Computed values

DFT (PBEsol) predicts that SiWO5 [Pm] (+1% biaxial strain in the (001) plane) has a V/N of 13.8 Å^3/atom. revPBE predicts that Ba2LaFe3O9 [P-3m1, #164] has a magnetic moment of 0.68 μB per atom. GW (G₀W₀@PBE) predicts that GeSi2 [P3m1, #156] (uniaxial [0001] strain of -3%) has a theoretical band gap of 0.60 eV. DFT (PBEsol) gives In2AlAs3 [P3m1] a V/N of 26.4 Å^3/atom. vdW-DF2 predicts that GeTiO3 [R-3] (-3% biaxial strain in the (0001) plane) has a V/N of 14.8 Å^3/atom. DFT (PBE) gives a sheet of TaMoSe4 a work function of 5.43 eV. DFT (PBEsol) predicts that Nb5Co11 [P4mm, #99] has a V/N of 12.1 Å^3/atom. DFT (PBE) gives RuBC [P-6m2] (remark: not the ground state; doubtful) a near-Fermi-level density of states (DOS, window half-width ≈ 0.2 eV) of 0.743 states/eV per atom and an average Fermi velocity of 3.902 10⁵ m/s. DFT (PBE) predicts that Pt6InSb [P4/mmm, #123] has a V/N of 16.8 Å^3/atom. Experiment gives Bi2Te3 (R-3m) a smallest direct gap of 0.18 eV. GW (G₀W₀@PBEsol) gives Bi2Te3 (bismuth(III) telluride) [R-3m, #166] a theoretical min. direct gap of 0.470 eV. DFT (PBEsol) gives Ga2PSb [R3m, #160] a near-Fermi-level density of states (DOS, window half-width ≈ 0.2 eV) of 0.040 states/eV per atom. DFT (PBE) gives Sn2PbSi [Pmm2, #25] (remark: doubtful) a near-Fermi-level density of states (DOS, window half-width ≈ 0.2 eV) of 0.131 states/eV per atom. WC predicts that lithium-intercalated graphite (LiC6) has a lowest zone-center optical phonon frequency (negative if imaginary) of 205.4 cm^-1. DFT (r2SCAN) predicts that Ba3PbTi2O9 [P4mm, #99] (at p = 15 GPa) has a lattice parameter a of 3.999 Å, a cell length c of 11.94 Å, a D_calc of 7.466 g/cm3, an average nearest-neighbor distance ⟨dNN⟩ of 2.121 Å and a ⟨dNN⟩ (Pb site, 6-fold coordination) of 2.052 Å. DFT (r2SCAN) predicts that LuRu3C [Pm-3m, #221] (under biaxial strain of +2.4% in the (110) plane) has a V/N of 14.3 Å^3/atom. MEAM (force field) predicts that PdNi3 [Cmmm, #65] has an isotropic shear modulus μ (Hill approximation) of 77.31 GPa, a Hill-averaged Young's modulus of 203.8 GPa, a Voigt-Reuss-Hill Poisson ratio ν_VRH of 0.318, a longitudinal sound speed in the polycrystalline material of 5.481 km/s, a polycrystalline transverse sound velocity of 2.830 km/s and a Debye temperature (elastic) of 410.4 K.